Simulation summary

Calculations on a carbon–hydrogen defect pair (C_P–H_i) in zinc blende InP (F-43m) (charge 0, atom: P with 4 In at 2.50 to 2.59 Å, 3.6 Å from the defect) with PBEsol ΔSCF on r2SCAN geometries (remark: such values missed their lab check, which had only other elements; one k-point can split like atoms by about 0.3 eV) yield a change in phosphorus 2p binding energy from its perfect-crystal value of 0.18 eV.